{"compound": "3C-SiC", "space_group": "F-43m", "system": "Sn on C's site, charge +2, 2 unpaired electrons", "method": "r2SCAN", "remark": "rough, as its electronic state depends on the k-points", "on-site IFC of Sn (softest axis) [eV/Å²]": 17.1, "intermediate principal value of the onsite force-constant tensor Φ_ii of the tin atom [eV/Å²]": 17.1, "largest eigenvalue of the on-site force-constant matrix of Sn [eV/Å²]": 26.1}